PBE+D3 gives rutile SnO2 [P42/mnm] (+2% biaxial strain in the (001) plane) a strain-induced change in total energy of 7.677 meV per atom and an avg. in-plane stress (+ = tension) of 4.695 GPa.